a H1 Lu1 Te1(11-20) slab in P-6m2 (7.7 Å thick layer) was studied in hybrid DFT (HSE06), where its computed smallest direct gap equals 2.170 eV.